[r²SCAN+rVV10] methylated amorphous SiO2 (a model of SiOCH), with 2.8 Si-CH3 and 1.4 OH per nm², reaction BuCCH → C6H9* + H* (by C-H scission, opening one of the surface's Si-O bonds; BuCCH = 1-hexyne), 1.45 nm² cell (remark: one patch of a glass that a learned potential made; the slab may have a lower form): Bader atomic charge of the O atom taking part in the reaction, at the transition state = -1.55 e, Bader atomic charge of the Si atom taking part in the reaction, at the transition state = 3.31 e, Bader atomic charge of the C atom taking part in the reaction, at the transition state = -0.23 e, Bader atomic charge of the H atom taking part in the reaction, at the transition state = 0.52 e